DFT results

orthorhombic SnSi$_{3}$Ge$_{4}$ (Amm2), Sb substitutional on Ge (next to 2 Si and 2 Sn), 12.5% Sb doping, +2.4% biaxial strain in the (001) plane by PBEsol -> unit-cell parameter a 4.105 Å, b-axis lattice constant 8.238 Å, lattice parameter c 11.34 Å, average distance from the impurity site to the 4 nearest atoms 2.669 Å, volume change per atom 1.919 %
orthorhombic W$_{3}$GeSi$_{5}$ (Fmm2), As substitutional on Si (next to 3 Ge, 2 Si and 5 W), 1/15 substitution by PBE -> unit-cell parameter a 4.608 Å, b-axis lattice constant 13.83 Å, lattice parameter c 7.978 Å, average distance from the impurity site to the 10 nearest atoms 2.687 Å, volume change per atom 0.969 %
ZB GaAs, Se substitutional on As, 1/16 substitution by PBEsol -> unit-cell parameter a 5.714 Å, average distance from the impurity site to the 4 nearest atoms 2.567 Å, volume change per atom 1.278 %
YSc2N3 (C2/m) by PBEsol -> unit-cell parameter a 5.656 Å, b-axis lattice constant 9.777 Å, lattice parameter c 3.250 Å
rhombohedral ScInAl$_{2}$N$_{4}$ (R$\bar{3}$m) by PBE -> unit-cell parameter a 3.079 Å, lattice parameter c 30.24 Å
rhombohedral SrCu$_{4}$As$_{2}$ (R$\bar{3}$m), Lu substitutional on Sr, 1/4 substitution by r2SCAN -> unit-cell parameter a 4.141 Å, lattice parameter c 23.14 Å, average distance from the impurity site to the 14 nearest atoms 3.220 Å, volume change per atom -3.015 %
rhombohedral GeSi$_{3}$ (R3m), Ga substitutional on Ge, 1/7 substitution by PBEsol -> unit-cell parameter a 3.871 Å, lattice parameter c 19.10 Å, average distance from the impurity site to the 4 nearest atoms 2.382 Å, volume change per atom 0.070 %
soda niter (NaNO$_{3}$), Li substitutional on Na, 1/8 substitution by r2SCAN -> unit-cell parameter a 5.014 Å, lattice parameter c 16.12 Å, average distance from the impurity site to the 6 nearest atoms 2.190 Å, volume change per atom -2.746 %
In3AlSb4 (P3m1) by PBEsol -> unit-cell parameter a 4.537 Å, lattice parameter c 14.94 Å
2H-MoTe$_{2}$ (P6$_{3}$/mmc) by rev-vdW-DF2 -> unit-cell parameter a 3.535 Å, lattice parameter c 14.07 Å; vs measured: a = 3.519, c = 13.964 Å (2H, slightly Te-deficient, MoTe2-x with x 0.01 to 0.1)
ScCuSTe (Pmm2), Zr substituting for Sc, 1 in 8 by r2SCAN -> unit-cell parameter a 4.011 Å, b-axis lattice constant 4.814 Å, lattice parameter c 4.492 Å, average distance from the impurity site to the 2 nearest atoms 2.453 Å, volume change per atom -0.184 %
Zr2PtNi (P21/m) by PBE -> unit-cell parameter a 5.399 Å, b-axis lattice constant 4.206 Å, lattice parameter c 6.752 Å, crystal density 9.965 g/cc, mean nearest-neighbor separation 2.721 Å, conventional unit cell angle β 108.5 deg